Calculated properties

single nickel adatom on suspended monolayer HfSe₂ (1T polytype) without defects / HSE06+rVV10 on r²SCAN+rVV10 geometries (remark: the same calculation in r2SCAN+rVV10 missed its lab check; may not be converged) / relative energy of the permeation transition state (reference: isolated atom) -1.24 eV
one In atom on a free-standing trigonal-prismatic (1H) TaS₂ monolayer missing one S atom from its upper face / rev-vdW-DF2 (remark: the same calculation in r2SCAN+rVV10 missed its lab check) / relative energy of the permeation transition state (reference: isolated atom) 1.82 eV / E_f of the penetration transition state (μ_In = bulk In) 4.24 eV / energy relative to an adatom on the pristine sheet at the transition state for passing through 5.00 eV
one lithium atom on an unsupported 1T-PtSe₂ monolayer with two selenium vacancies, one on each side, at the closest possible distance / RPBE on r²SCAN+rVV10 geometries (remark: the same calculation in r2SCAN+rVV10 missed its lab check; may not be converged) / relative energy of the permeation transition state (reference: isolated atom) -1.58 eV / energy relative to an adatom on the pristine sheet at the transition state for passing through 0.13 eV
single titanium adatom on suspended monolayer PtSe₂ (1T polytype) without defects / rev-vdW-DF2 on r²SCAN+rVV10 geometries (remark: the same calculation in r2SCAN+rVV10 missed its lab check; may not be converged) / relative energy of the permeation transition state (reference: isolated atom) -4.43 eV
Zr adatom on porous free-standing graphene lacking one six-atom ring, the 6 dangling-bond edge atoms each capped by one H / rev-vdW-DF2 on r²SCAN+rVV10 geometries (remark: the same calculation in r2SCAN+rVV10 missed its lab check) / relative energy of the permeation transition state (reference: isolated atom) -1.74 eV / energy relative to an adatom on the pristine sheet at the transition state for passing through 0.41 eV
isolated S atom on a suspended pristine bilayer of hexagonal SiO₂ / HSE06-D3(BJ) on r²SCAN+rVV10 geometries (remark: r2SCAN+rVV10 missed the one such barrier measured; partly strain, at r2SCAN+rVV10's lattice constant) / transition-state energy E_TS for penetration (isolated-atom reference) 0.58 eV
single Ti atom on S-deficient freestanding monolayer 1T-ZrS₂, one S atom removed from the top surface / HSE06+rVV10 on r²SCAN+rVV10 geometries (remark: the same calculation in r2SCAN+rVV10 missed its lab check; may not be converged) / relative energy of the permeation transition state (reference: isolated atom) -2.62 eV / energy relative to an adatom on the pristine sheet at the transition state for passing through 1.62 eV
one calcium atom on an unsupported 1H-MoS₂ monolayer with two neighbouring sulfur vacancies on the upper side / RPBE on r²SCAN+rVV10 geometries (remark: the same calculation in r2SCAN+rVV10 missed its lab check) / relative energy of the permeation transition state (reference: isolated atom) 2.94 eV / energy relative to an adatom on the pristine sheet at the transition state for passing through 3.69 eV
single yttrium adatom on suspended monolayer SnS₂ (1T polytype) without defects / rev-vdW-DF2 on r²SCAN+rVV10 geometries (remark: the same calculation in r2SCAN+rVV10 missed its lab check; a lower path may be missing; may not be converged) / relative energy of the permeation transition state (reference: isolated atom) -4.22 eV
single nickel adatom on suspended monolayer PtSe₂ (1T polytype) without defects / RPBE on r²SCAN+rVV10 geometries (remark: the same calculation in r2SCAN+rVV10 missed its lab check; may not be converged) / relative energy of the permeation transition state (reference: isolated atom) -0.79 eV
single Mo atom on S-deficient freestanding monolayer 1T-SnS₂, one S atom removed from the top surface / RPBE on r²SCAN+rVV10 geometries (remark: the same calculation in r2SCAN+rVV10 missed its lab check; may not be converged; the highest hop lies on one face, not in the crossing) / relative energy of the permeation transition state (reference: isolated atom) -2.83 eV / energy relative to an adatom on the pristine sheet at the transition state for passing through 0.83 eV
one Re atom on free-standing graphene with a six-atom hole (one ring) whose 6 rim atoms each carry one F / r²SCAN+rVV10 (remark: this method missed its lab check; a second code binds it more weakly) / relative energy of the permeation transition state (reference: isolated atom) 0.30 eV
one Br atom on defective freestanding ML 1H-WS₂ (single S vacancy in the top plane) / rev-vdW-DF2 on r²SCAN+rVV10 geometries (remark: r2SCAN+rVV10 missed the one such barrier measured; bonds of the sheet break open; partly strain, at r2SCAN+rVV10's lattice constant) / transition-state energy E_TS for penetration (isolated-atom reference) 5.95 eV / energy relative to ½ Br2 (at the transition state for passing through) 7.19 eV
one Fe atom on substrate-free monolayer 1H-WSe₂ with a W-centred vacancy including three of its first-shell Se atoms (cut from the top face) / r²SCAN+rVV10 (remark: this method missed its lab check; the top is a crossing of two electronic states) / relative energy of the permeation transition state (reference: isolated atom) -4.90 eV / E_f of the penetration transition state (μ_Fe = bulk Fe) -0.01 eV / energy relative to an adatom on the pristine sheet at the transition state for passing through -3.61 eV
one Br atom on free-standing monolayer h-BN with a four-atom hole (one N and its three neighbours) whose 6 rim atoms are replaced by O / r²SCAN+rVV10 (remark: not checked against measurements; roughly relaxed, and needn't be a minimum or a saddle) / energy relative to the free atom (held at the neck of the widest channel) 1.58 eV
one chromium atom on an unsupported 1T-TiS₂ monolayer with two sulfur vacancies, one on each side, at the closest possible distance / rev-vdW-DF2 on r²SCAN+rVV10 geometries (remark: the same calculation in r2SCAN+rVV10 missed its lab check; includes a lasting relaxation of the sheet; the empty opening is metastable) / relative energy of the permeation transition state (reference: isolated atom) -1.98 eV / energy relative to an adatom on the pristine sheet at the transition state for passing through 1.49 eV